product complex for the gas-phase abstraction reaction YCl3 + SiCl3 → YCl2 + SiCl4, multiplicity: doublet by ωB97X-D3(BJ) => Y-Cl distance (bond that the reaction breaks) 5.17 Å, Y-Cl Mayer bond order (bond that the reaction breaks) 0.00, Si-Cl distance (bond that the reaction forms) 2.06 Å, Si-Cl Mayer bond order (bond that the reaction forms) 1.24
gaseous YCl2(OtBu), name: (tert-butoxo)dichloroyttrium by ωB97X-D3(BJ) => Y-Cl distance (center to ligand) 2.467 Å, Y-O distance 1.977 Å, Cl-Y-Cl angle 124 degrees, Cl-Y-O angle 118 degrees